[r²SCAN] Dy₂CdGe₂ [No. 127]: average imaginary part of the interband relative permittivity (800–2500 nm) = 20
[r²SCAN] ZrNbNiP [No. 11]: average imaginary part of the interband relative permittivity (800–2500 nm) = 32
[r²SCAN] Zr₃In₃Al₂ [No. 189]: average imaginary part of the interband relative permittivity (800–2500 nm) = 30
[r²SCAN] Sr₃Pd₂Cu₄ [No. 12]: average imaginary part of the interband relative permittivity (800–2500 nm) = 11
[r²SCAN+rVV10] BiPdTe [No. 31]: average imaginary part of the interband relative permittivity (800–2500 nm) = 29
[r²SCAN] CaCu₃P₂ [No. 12]: average imaginary part of the interband relative permittivity (800–2500 nm) = 14
[r²SCAN] Pd₂Au₅In [No. 55]: average imaginary part of the interband relative permittivity (800–2500 nm) = 55
[r²SCAN] Pd₈AuAl₂ [No. 71]: average imaginary part of the interband relative permittivity (800–2500 nm) = 45
[r²SCAN] MoPd₄Pt₅ [No. 123]: average imaginary part of the interband relative permittivity (800–2500 nm) = 71
[r²SCAN] RhAu2Zn [P4/mmm]: average imaginary part of the interband relative permittivity (800–2500 nm) = 31
[r²SCAN+rVV10] Y₆Au₂TeSe₃ [No. 12]: average imaginary part of the interband relative permittivity (800–2500 nm) = 23
[r²SCAN] NbMnB [P-62m]: average imaginary part of the interband relative permittivity (800–2500 nm) = 24
[r²SCAN] Co₂Sn₅ [No. 15]: average imaginary part of the interband relative permittivity (800–2500 nm) = 36
[r²SCAN] Ca₅Pd₂Bi [No. 140]: average imaginary part of the interband relative permittivity (800–2500 nm) = 24
[r²SCAN] LaRh₂As₂ [No. 12]: average imaginary part of the interband relative permittivity (800–2500 nm) = 23
[r²SCAN] LaCoGa [No. 14]: average imaginary part of the interband relative permittivity (800–2500 nm) = 28
[r²SCAN] Sc₂W₂Si₂C [No. 12]: average imaginary part of the interband relative permittivity (800–2500 nm) = 30
[r²SCAN] Ca₂MgIr₄Ge₃ [No. 115]: average imaginary part of the interband relative permittivity (800–2500 nm) = 33
[r²SCAN] SrPtAs₂ [No. 10]: average imaginary part of the interband relative permittivity (800–2500 nm) = 6.4
[r²SCAN] La2HfRh3As4 [P-4m2]: average imaginary part of the interband relative permittivity (800–2500 nm) = 23
[r²SCAN] La2Au3Al [Fmmm]: average imaginary part of the interband relative permittivity (800–2500 nm) = 40
[r²SCAN] Ag₅Au₆Sb [No. 71]: average imaginary part of the interband relative permittivity (800–2500 nm) = 55
[r²SCAN] Y₃Cu₂Ge₄ [No. 12]: average imaginary part of the interband relative permittivity (800–2500 nm) = 23
[r²SCAN+rVV10] SrAg2BiSb [P4/nmm]: average imaginary part of the interband relative permittivity (800–2500 nm) = 13
[r²SCAN] Ca₃GaSi₃ [No. 44]: average imaginary part of the interband relative permittivity (800–2500 nm) = 16
[r²SCAN] RhPdPt [No. 59]: average imaginary part of the interband relative permittivity (800–2500 nm) = 85
[r²SCAN] SrCdGa₃ [No. 119]: average imaginary part of the interband relative permittivity (800–2500 nm) = 24
[r²SCAN] PdPtAuZn [No. 99]: average imaginary part of the interband relative permittivity (800–2500 nm) = 17
[r²SCAN] CuGa₁₂Al₆ [No. 148]: average imaginary part of the interband relative permittivity (800–2500 nm) = 104
[r²SCAN] Ho₃CrB₇ [No. 63]: average imaginary part of the interband relative permittivity (800–2500 nm) = 18
[r²SCAN] Hf₂Al₃ [No. 43]: average imaginary part of the interband relative permittivity (800–2500 nm) = 27
[r²SCAN] ScNbGe [P4/nmm]: average imaginary part of the interband relative permittivity (800–2500 nm) = 21